PBEsol (partly with r2SCAN force constants) + T-matrix and Boltzmann transport gives Sc on Zn's site in ZnInGaO4 (R3m) (ordered model, charge +1, no free-carrier scattering, 1e20 defects/cm³) (remark: the same calculation in r2SCAN missed its lab check on dopants that give free carriers; the defect's scattering is probably a little low; the real, disordered material conducts heat much less well) a mean phonon scattering rate at 0.5 THz due solely to defect-induced IFC changes of 0.0029 ns⁻¹, a mean phonon scattering rate at 1 THz due solely to defect-induced IFC changes of 0.039 ns⁻¹, a mean phonon scattering rate at 1.5 THz due solely to defect-induced IFC changes of 0.23 ns⁻¹, a mean phonon scattering rate at 2 THz due solely to defect-induced IFC changes of 0.97 ns⁻¹, a mean phonon scattering rate at 3 THz due solely to defect-induced IFC changes of 13 ns⁻¹ and a mean phonon scattering rate at 4 THz due solely to defect-induced IFC changes of 12 ns⁻¹.
scalar-relativistic r2SCAN predicts that a neutral Cl atom interacting with a neutral Co atom in vacuum (lowest-lying state found, unrestricted orbitals) has a N$_α$ − N$_β$ at R = 1.8 Å of 2.
r2SCAN+rVV10 gives the reaction OctPO3H2 → C8H18O3P* + H* (by O-H scission; OctPO3H2 = octylphosphonic acid) on bare Cu(111) (1.48 nm² cell) (remark: not checked against measurements) a ΔE$_{rxn}$ (separated reactants → adsorbed products, surface annealed) of -2.29 eV.
r2SCAN+rVV10//rev-vdW-DF2 gives CH$_3$CH$_2$CH$_3$ adsorption on Ni-terminated δ-Ni$_2$Si(100), axes ordered b < a < c (remark: the same calculation in rev-vdW-DF2 missed its lab check on binding energies) a Gibbs adsorption energy within the harmonic approximation at 200 °C and 10 Pa of 0.44 eV, a Gibbs adsorption energy within the harmonic approximation at 300 °C and 10 Pa of 0.67 eV and a Gibbs adsorption energy within the harmonic approximation at 400 °C and 10 Pa of 0.90 eV.
r2SCAN-D4//ωB97X-D3(BJ) gives the gas-phase dissociative ionization e⁻ + iPr-amd → CH3CHNC(CH3)NCH(CH3)2 + CH3⁺ + 2 e⁻ (parent molecule: the neutral radical of the N,N'-diisopropylacetamidinato ligand) (remark: not checked against measurements) a thermochemical threshold E$_{th}$(0 K) of 11.22 eV.
transition-state theory on optB88-vdW//r2SCAN+rVV10 (no better than guessing on published processes) predicts that the initial uptake of tricarbonyl(trimethylenemethane)ruthenium after the inhibitor acetic acid (100 Pa; a layer with a one-molecule gap in each cell wherever it stays) on bare Ru(0001) surface relative to amorphous TiO$_2$ with 4.1 OH nm⁻² (at 10 Pa precursor) (remark: r2SCAN+rVV10 missed its lab check on sticking probabilities; first steps on ideal surfaces, not a film's selectivity; one patch of a glass that a learned potential made; this approach missed its lab check on selectivity; uptake on Ru(0001) is rough) has a log10 of the relative uptake rate on Ru(0001) versus TiO$_2$ at 150 °C of -18.6.
RPBE//rev-vdW-DF2 predicts that CH$_3$CH* + O* → CH$_2$CH* + OH* on Ru(0001) (remark: not checked against measurements) has an energy change of the surface reaction, each species adsorbed on its own of 0.56 eV.
PBEsol predicts that W on the Al site at the (112)[1$\bar{1}$0] symmetric tilt grain boundary in θ-CuAl$_2$ (area per solute atom of 0.83 nm²) (remark: not checked against measurements) has a solute binding energy at the most stable site relative to a substitutional site in bulk CuAl$_2$, negative if bound of -0.65 eV.
RPBE//r2SCAN+rVV10 predicts that the reaction HF(g) → HF(surface, split or whole) on HF/wz-ZnO(10$\bar{1}$0) adsorption system (6.0 molecules nm⁻², initially bare surface) (1.34 nm² surface cell) (remark: not checked against measurements; a rebuilt layer, which a real surface needn't reach) has a mean energy change of the reaction on going from zero to this coverage of -1.11 eV and a mean energy change of the reaction on going from 4.5 nm⁻² to this coverage of -0.86 eV.
transition-state theory on r2SCAN+rVV10 gives the reaction benzaldehyde → benzaldehyde* (bound by its C and its O) on amorphous HfO2 with 6.7 OH per nm² (1.19 nm² cell, gas at 10 Pa) (remark: this method missed its lab check on sticking probabilities; one patch of a glass that a learned potential made; the product can fall back, so it assumes a further step that takes 1 s) a base-10 logarithm of the per-site net rate in s⁻¹ at 150 °C, assuming no competing reactions of -6.9, a base-10 logarithm of the per-site net rate in s⁻¹ at 250 °C, assuming no competing reactions of -7.1, a base-10 logarithm of the per-site net rate in s⁻¹ at 350 °C, assuming no competing reactions of -8.3 and a base-10 logarithm of the per-site net rate in s⁻¹ at 450 °C, assuming no competing reactions of -9.2.
LDA gives perovskite SrTiO3 with 4 La for Sr and 4 Al for Ti in 8 formula units (one quasi-random cell, stress-free, space group Cc, pseudocubic axes a ≤ b ≤ c) (remark: the same calculation in PBEsol on the r2SCAN+rVV10 structure missed its lab check) an ε$_∞$ along a of 5.23, an ε$_∞$ (E ∥ b) of 5.33 and a high-frequency dielectric constant along c of 5.33.
rev-vdW-DF2 predicts that the (110) facet of CsCl-type RuSi, Ru/Si-terminated, with adsorbed CN (surface cell area 0.97 nm²) (remark: not checked against measurements; lies above a mixture of thinner and denser layers in rev-vdW-DF2) has an adsorbate formation energy, averaged over all adsorbates at 5.1/nm², with respect to CH$_4$(g), NH$_3$(g) and H$_2$(g) of 2.80 eV.
r2SCAN ΔSCF on r2SCAN+rVV10 geometries gives a Cl atom (bonded to Si of the surface; one of 2 alike) of reacted Cl2 (split into 2 × Cl (on Si)) on Si(100)-(2×1) slab with one OH at the same end of every dimer in a row and one H at the opposite end (surface concentration Γ = 0.85 nm⁻²) (remark: other products may be lower) a BE(Cl 2p3/2) relative to E$_{vac}$ of the surface prior to adsorption (single-line experimental calibration) of 203.80 eV.
RPBE predicts that N replacing Si (NSi) in orthorhombic NiSi (Pnma) (remark: not checked against measurements) has an algebraically smallest eigenvalue of P$_{ij}$, the elastic dipole tensor (positive if the crystal expands) of -6.0 eV, a P$_2$, elastic dipole tensor eigenvalue with P$_1$ ≤ P$_2$ ≤ P$_3$ (positive for expansion) of -5.2 eV and a largest eigenvalue of the defect force-dipole tensor (positive when the defect expands the lattice) of -0.5 eV.
r2SCAN predicts that an O atom (bonded to 2 In and 1 Zn; 3.84 Å from the defect) at an O vacancy (charge 0; the missing O was bonded to 2 In and 1 Ga; nearest metals Ga at 1.6 Å, In at 1.7 Å, In at 2.2 Å, Zn at 2.7 Å and Ga at 2.7 Å) in amorphous InGaZnO_x (In/Ga/Zn molar ratio 1/3/2) (remark: such values missed their lab check; a learned potential made the glass) has a ¹⁷O quadrupole coupling C_Q (eQV_zz/h) of -2.37 MHz and a quadrupolar asymmetry of 0.62.
r2SCAN with HSE06 band edges + a hydrogenic model with r2SCAN's band mass gives a Mg interstitial defect (Mg$_{\mathrm{i}}$) in bixbyite In$_2$O$_3$ (Ia$\bar{3}$) (remark: a lower state may be missing; the host's gap may be too narrow) a charge-state transition level (+1/+2) referenced to the VBM of 2.50 eV, a charge-state transition level (+1/+2) under the CBM of 0.10 eV, a charge-state transition level (0/+1) referenced to the VBM of 2.58 eV and a donor ionization energy (0/+1) of 0.03 eV.
HSE06 predicts that interstitial C near the interface of SiO$_2$ on the polar faces of 4H-SiC (3.3 Å into the amorphous SiO2 from interface 1, the Si face, (0001), of 4H-SiC against SiO2, bonded to 1 O + 1 Si at charge +2, bonded to 1 O + 2 Si at charge -2) (remark: one site in one model) has a total spin moment in charge state +2 of 0.00 μB, a d$_{min}$ of the C atom (bond to O, q = +2) of 1.107 Å and a q$_{IAO}$(C), charge state +2 of 0.33 e.
TASK gives V_O + 2 H near the a-Al$_2$O$_3$/a-InGaZn$_4$O$_7$ interface (at a depth of 6.4 Å in amorphous InGaZn$_4$O$_7$ from interface 1) (remark: one site in one model; a metastable level in HSE06; the glass itself may hold the carrier; the passivant doesn't stay bonded at the defect; a nearby site is lower; a lower state of another sort isn't counted; includes a wider rearrangement of the stack; the same calculation in HSE06 missed its lab check) a (+3/+2) charge transition level above the VBM of amorphous InGaZn$_4$O$_7$ of 0.48 eV.
RPBE//r2SCAN+rVV10 gives the ligand transfer Cl* + H(Me2amd) → Me2amd* + HCl (Me2amd = N,N'-dimethylacetamidinate), which hands Me2amd to a top Mg atom (originally bonded to 5 Cl) on MgCl$_2$(10$\bar{1}$4) surface (1.56 nm² surface cell) (remark: r2SCAN+rVV10 missed its lab check on barriers; a lower path may exist; the product has a lower form; the saddle may be that of another motion) a highest overall barrier between any state and a later state, with the desorption step counted of 2.12 eV.
HSE06 predicts that an As dangling bond (backed by one As, one Ga and one In) with added F near the interface of Al2O3 on As-terminated In0.5Ga0.5As(001) (0.9 Å into the In$_{0.5}$Ga$_{0.5}$As from its upper (001) interface with Al$_2$O$_3$, arsenic-terminated (interface 1)) (remark: one site in one model; the passivant doesn't stay bonded at the defect; the defect moves or rebonds away from this site; this method missed its lab check) has an isotropic HFCC (75As) of the atom with the largest spin population, charge state -1 of 213.3 MHz.
r2SCAN+rVV10 gives Lu+Ta co-substituted Hf$_{0.5}$Zr$_{0.5}$O$_2$ with the tetragonal P42/nmc structure (cation-site fractions: 12.5% Lu, 12.5% Ta) (zero stress, one Hf$_{12}$Zr$_{12}$Lu$_4$Ta$_4$O$_{64}$ special quasirandom structure (SQS)) an effective number of nearest neighbors of Lu of 7.6, an average bond length of Lu of 2.276 Å, an effective number of nearest neighbors of Hf of 6.8, an average bond length of Hf of 2.145 Å, an effective number of nearest neighbors of Zr of 6.6 and an average bond length of Zr of 2.149 Å.
r2SCAN+rVV10//rev-vdW-DF2 predicts that the reaction Al(CH3)3* → Al(CH3)2* + CH3* on Al/Ni-terminated NiAl(110) precovered with 1.2 acac per nm² (1.64 nm² cell, acac: acetylacetonate) (remark: the same calculation in rev-vdW-DF2 missed its lab check on clean surfaces' barriers; the clean surface's cell may differ in width) has a transition-state destabilisation relative to the clean surface, both energies referenced to the gas (positive = less stable) of -0.03 eV.
r2SCAN-D4//ωB97X-D3(BJ) predicts that gaseous RuBr4⁻ (quartet, anion of: ruthenium tetrabromide) (remark: a ground state's spin is unsure) has a quartet-to-sextet electronic energy change of -0.05 eV and a change in electronic energy from quartet to doublet of 0.44 eV.
rev-vdW-DF2 with HSE06 band edges predicts that Zr on Sn's site in alpha-SnO (P4/nmm) (with the pure elements as reservoirs) (remark: an unsure finite-size correction; not checked against measurements) has a formation energy ΔE$_f$ with the Fermi level at the center of the bandgap of -2.10 eV and a ground-state defect charge for E$_F$ − E$_V$ = E$_g$/2 of 1 e.
RPBE-D3//r2SCAN+rVV10 gives acetic acid adsorbed on fluorinated rutile TiO2(110), with 5.2 terminal F and 5.2 bridging F per nm² (intact molecule, surface coverage 0.87 nm^-2) (remark: not checked against measurements; depends on the slab's thickness; the surface is metastable, as it has a lower form) an energy of adsorption, negative when adsorption is favorable of -0.10 eV.
r2SCAN-D4 on a saddle from the learned potential OrbMol-v2 gives the gas-phase reaction MoO2Br2 + SiH(OSiH3)3 → Mo(OSi(OSiH3)3)(OH)Br2 (second reactant: a molecular model of a hydride; surface modeled: silica) (remark: not checked against measurements; DFT didn't confirm this saddle) a transition-state electronic energy relative to the separated reactants (triplet path) of 207.4 kJ/mol.
HSE06 on r2SCAN geometries gives an O atom (bonded to 2 In and 2 Zn; 2.63 Å from the defect) at an O vacancy holding one H (charge -1; as H on metal; the missing O was bonded to 3 In and 1 Ga; nearest metals Ga at 1.6 Å, In at 2.2 Å, In at 2.4 Å, In at 2.5 Å and Ga at 3.4 Å) in amorphous InGaZnO_x (In/Ga/Zn molar ratio 2/1/2) (remark: such values missed their lab check; a learned potential made the glass; it may ionize in a larger cell; metals trap two of the electrons, and in HSE06 such forms are almost never as stable as charge +1; includes a lasting rearrangement of the glass) a ¹⁷O quadrupole coupling C_Q (eQV_zz/h) of -1.83 MHz.
PBEsol predicts that diffusion of the Al vacancy along the coincidence interface of RuAl(110) with Ta-terminated WC-type TaN(0001) (matched at 6:10 surface cells, rotated by 24.7°, TaN strained by 1.6% and -0.5%) (remark: the same calculation in r2SCAN missed its lab check; an idealized interface; not relaxed in its magnetic state) has a defect segregation energy with respect to bulk RuAl (negative = bound) of -1.15 eV.
rev-vdW-DF2//r2SCAN+rVV10 predicts that the reaction Mo(PhEt)2 → C16H19Mo* + H* (by C-H scission, on the surface's metal atoms; Mo(PhEt)2 = bis(ethylbenzene)molybdenum) at a full inhibitor layer of pyridine (bound by pyridine → C5H4N* + ½ H2; 4.5 per nm²), less one molecule per cell, on bare TiN(100) (1.78 nm² cell) (remark: not checked against measurements; a structure isn't fully relaxed; other bonds change too) has a reaction energy from the separated reactants to the adsorbed products of 0.20 eV.
RPBE//rev-vdW-DF2 predicts that Mo(C$_6$H$_6$)$_2$ adsorbed on Mo(110) already carrying 4.6 O adatoms per square nanometre (surface cell area 1.75 nm²) (remark: the same calculation in rev-vdW-DF2 missed its lab check on clean surfaces) has an E$_{ad}$ (negative = bound) of 0.06 eV and an E$_{ads}$ − E$_{ads}$(clean surface), positive if weaker of 0.22 eV.
transition-state theory on RPBE//r2SCAN+rVV10 predicts that the etch step (*O)3SiF + HCl(g) → (*O)2SiClF + *OH (HCl breaking the Si-O back bond) on amorphous SiO$_2$ with an OH coverage of 4.1 nm⁻² (bonded neighbors of one Si in the initial state: F (1.59 Å), O (1.60 Å), O (1.63 Å), O (1.63 Å), lateral cell area 1.45 nm²) (remark: r2SCAN+rVV10 missed its lab check on barriers; one patch of a glass that a learned potential made; one site of one small amorphous model; the reference surface relaxed to a lower form; the surface is metastable, as it has a lower form) has a log10 of the gas-surface reaction rate per open site in s⁻¹ at 1 Torr and 25 °C, gas phase as the initial state of -21.3, a log10 of the gas-surface reaction rate per open site in s⁻¹ at 1 Torr and 250 °C, gas phase as the initial state of -11.1 and a log10 of the gas-surface reaction rate per open site in s⁻¹ at 1 Torr and 600 °C, gas phase as the initial state of -5.5.
ωB97X-D3(BJ) predicts that gaseous GeCl4(PMe3)⁺ (doublet, in loosely held pieces, cation of: tetrachloro(trimethylphosphine)germanium) has a smallest Ge–Cl separation of 2.130 Å and an interatomic distance d(Ge-P) of 4.902 Å.